Computed values

1. low-cristobalite SiO2(101) (single-silanol coverage: 4.9 nm⁻²), band of the Si-O stretch of OH bonded to Si (3 modes per cell) at the reacting site after the step O-HfCl3* + N2H4 → O-HfCl2(NHNH2)* + HCl (earlier: HfCl4 binds at O-H and loses Cl as HCl), 1.6 nm² cell: rev-vdW-DF2 (remark: the product may have lower forms) mean length of the bonds involved in the stretch 1.632 Å